DFT results

formula  symmetry  system  method  remark  result
Co$_{2}$Ni$_{2}$CuAl$_{5}$  P2/m  -  r²SCAN+rVV10  -  density of electronic states g(E) within roughly 0.2 eV on either side of the Fermi level 0.448 states/eV per atom
Np$_{2}$Pt$_{2}$Sn  P4/mbm  -  DFT-LDA  -  formation energy from the elements -0.22 eV per atom
Ba$_{3}$SSe$_{2}$  Immm  [001]–[100] shear strain: +1.5%  r²SCAN  -  orientationally averaged effective hole mass (harmonic average) 0.565 m_e; strain energy 0.950 meV per atom; shear stress 0.572 GPa
Sn$_{2}$SeTe  Cm  -  rev-vdW-DF2  -  median optical transition energy E$_{med}$ 1.945 eV
NiPd$_{8}$In$_{5}$  Amm2  same cell size and shape as NiAg$_{8}$In$_{5}$  r²SCAN  -  computed energy band gap 0.00 eV
NpTeO$_{5}$  -  two-dimensional structure  SOGGA  -  net magnetic moment μ 0.14 Bohr magnetons per atom
Rh$_{10}$TiGe$_{5}$  Pm  -  PET-OMAD-S (machine-learned potential)  without LO-TO splitting  highest Γ-point phonon frequency 276 cm^-1
tristrontium aluminate (Sr$_{3}$Al$_{2}$O$_{6}$)  R-3c  -  r²SCAN  -  bulk modulus B$_{0}$ 74 GPa